- Rh2GeAs (space group Pmc2_1): r²SCAN formation energy -0.60 eV atom⁻¹
- AuPTe (space group Cm), uniaxial [010] strain of -1.2%: PBEsol lattice parameter a 7.313 Å, unit-cell edge length b 3.847 Å, cell length c 4.629 Å, ρ 9.067 g/cm^3, nearest-neighbor distance averaged over all atoms 2.480 Å, shortest Au nearest-neighbour distance 2.444 Å
- CoNiAs (space group P4/nmm): r²SCAN atomic volume 12.2 Å³ per atom
- Ba4Mo2SO7 (space group C2/m): r²SCAN+rVV10 atomic volume 16.6 Å³ per atom
- Y8Te3 (space group R-3m): SevenNet-0 (machine-learned potential) incompressibility 49 GPa
- TiWPt2Al4 (space group Pmm2), -2% biaxial strain parallel to (001): rMS-RPBEl average DOS within approximately ±0.2 eV of the Fermi level 0.496 states/eV per atom
- MgCd3 (space group Pmmn), lattice parameters set to MgAg3 values: WC average DOS within approximately ±0.2 eV of the Fermi level 0.214 states/eV per atom
- B2Br3I3 (space group Pm), at 6 GPa: HSE06+D3 lattice parameter a 6.136 Å, unit-cell edge length b 6.225 Å, cell length c 6.250 Å, ρ 5.123 g/cm^3, nearest-neighbor distance averaged over all atoms 1.956 Å, shortest I nearest-neighbour distance 2.075 Å
- CrTaNbN3 (space group P3m1): PBEsol ρ 10.36 g/cm^3, nearest-neighbor distance averaged over all atoms 2.115 Å, lattice parameter a 3.063 Å, cell length c 7.258 Å, mean distance between the chromium site and the 6 closest atoms 2.079 Å
- SnPb4Se5 (space group R-3m), uniaxial [1-100] strain of +2.4%: r²SCAN lattice parameter a 4.420 Å, cell length c 52.75 Å, ρ 7.603 g/cm^3, nearest-neighbor distance averaged over all atoms 3.070 Å, shortest Sn nearest-neighbour distance 3.031 Å, maximum distance from Sn to its first-shell neighbors 3.057 Å
- Sr4MgS5 (space group I4/mmm): r²SCAN atomic volume 25.9 Å³ per atom
- MnPd5 (space group Amm2): HSE06 (remark: doubtful: it includes the strain energy of another functional's geometry) formation energy -0.34 eV atom⁻¹
- Ba2SrI6 (space group P-62m), uniaxial strain ∥ [11-20]: +1.6%, transverse dimensions constant: DD-RSH-CAM calculated band gap 4.48 eV
- MgLa3Ce3Sn (space group P-4m2), (110) biaxial strain, ε_∥ = +3%, ε_⊥ = 0: PBEsol calculated band gap 0.00 eV
- H4MnO2Cl2 (space group C2/m), uniaxial [001] strain of -1.5%: HSE06 (remark: not the ground state) calculated band gap 4.99 eV
- MgMnRu2 (space group R-3m), +3% biaxial strain parallel to (0001): HSE06 average DOS within approximately ±0.4 eV of the Fermi level 0.631 states/eV per atom, spin polarisation near the Fermi level -28.88 %, maximum atom-resolved spin moment 3.859 Bohr magnetons